Simulation summary

formula	symmetry	system	method	heat of solution of Mg on Al's site at saturation [eV]	change of volume by one atom of Mg on Al's site [Å³]
Zr₂AlC MAX phase	P6₃/mmc, No. 194	dilute Mg dopant	r²SCAN	0.38	5.1